DFT results

| Crystal | Case | Theory | Result |
|---|---|---|---|
| first transition state in the aqueous cleavage of the Si-C bond of SiF-CH2 at a corner of the cage Si4(CH2)6, whose other corners bear H (a cluster model of SiC) by F⁻ | 3 further explicit waters, etchant at 1 mol/L, associative path; at this point: Si-F forms | B3LYP-D4/C-PCM | Si-C distance (bond to the leaving group) 1.882 Å; magnitude of the imaginary frequency 127 cm-1; Si-F distance (forming bond) 2.129 Å; angle between the forming bond and the bond to the leaving group 85 degrees |
| reactant-side complex (gas-phase ligand exchange, Si(CH3)4 + AlCl3 → SiCl(CH3)3 + Al(CH3)Cl2) | singlet state | ωB97X-D3(BJ) | Si-C distance (bond that the reaction breaks) 1.91 Å; Si-C Mayer bond order (bond that the reaction breaks) 0.98; Al-Cl distance (bond that the reaction breaks) 2.10 Å; Al-Cl Mayer bond order (bond that the reaction breaks) 1.19; Si-Cl distance (bond that the reaction forms) 5.04 Å; Si-Cl Mayer bond order (bond that the reaction forms) 0.00 |
| TS of the protolysis SiH(CH3)3(g) + CH3OH(g) → SiH(CH3)2(OCH3)(g) + CH4(g) | reaction path with spin multiplicity 1 | ωB97X-D3(BJ) | Si-C distance (breaking bond) 2.24 Å; Si-C Mayer bond order (breaking bond) 0.64; H-O distance (breaking bond) 1.10 Å; H-O Mayer bond order (breaking bond) 0.57; Si-O distance (forming bond) 1.87 Å; Si-O Mayer bond order (forming bond) 0.62 |
| the second transition state in the aqueous oxidation of the Si-C bond of Si(OSiH3)3-CH3 (a cluster model of a low-k organosilicate) by H2O2 with F⁻ | 3 further explicit waters, etchant at 1 mol/L, its parts already together, multistep oxidation; at this point: C-O forms, Si-C breaks, O-O breaks and H transfer | B3LYP-D4/C-PCM | Si-C distance (bond to the leaving group) 2.028 Å; magnitude of the imaginary frequency 587 cm-1 |
| gas-phase insertion Si(CH3)3(N(CH3)2) + SiH2 → CH3N(CH3)Si(CH3)2SiH2CH3 | - | ωB97X-D3(BJ) | Si-C distance (broken bond, in the product) 3.47 Å; Si-C Mayer bond order (broken bond, in the product) 0.00; Si-Si distance (new bond in the product) 2.33 Å; Si-Si Mayer bond order (new bond in the product) 0.93; Si-C distance (new bond in the product) 1.88 Å; Si-C Mayer bond order (new bond in the product) 1.11 |
| transition state of the gas-phase ligand exchange Ru(C2H5)Cp(CO)2 + SiH3N(CH3)2 → Ru(N(CH3)2)Cp(CO)2 + SiH3CH2CH3 | reaction path with spin multiplicity 1 | ωB97X-D3(BJ) | Si-C distance (forming bond) 2.16 Å; Si-C Mayer bond order (forming bond) 0.62 |
| first transition state in the aqueous cleavage of the Si-C bond of Si(OH)3-CH2SiH3 (a cluster model of SiC or SiCO) by water | 3 further explicit waters, in pure water, associative path; at this point: Si-O forms and 2 H transfers | B3LYP-D4/C-PCM | Si-C distance (bond to the leaving group) 1.886 Å; magnitude of the imaginary frequency 711 cm-1; Si-O distance (forming bond) 1.849 Å; angle between the forming bond and the bond to the leaving group 92 degrees |
| gaseous Si(vinyl)Cl3 | - | PBE0-D3(BJ) | Si-C distance (centre to ligand) 1.835 Å; Si-Cl distance (centre to ligand) 2.038 Å; intrinsic atomic orbital charge on the central Si 1.15 e; Bader charge on the central Si 2.92 e |